DFT results

W2VTiN2 (100) in Imm2, 6.3 Å thin film by r2SCAN+rVV10 -> electronic density of states near the Fermi level (within about 0.2 eV) 0.643 states/eV per atom
Sn7La3 (100) in Cmmm, 6.8 Å thin film by PW91 -> electronic density of states near the Fermi level (within about 0.2 eV) 0.596 states/eV per atom